Calculated properties

G₀W₀@r2SCAN gives simple cubic BaBiO₃ (start: r²SCAN) a quasiparticle weight Z at the Fermi level by G0W0 from r2SCAN of 0.67, a narrowing of the bands at the Fermi level by G0W0 from r2SCAN of -7 % and an occupied bandwidth by G0W0 from r2SCAN of 14.38 eV.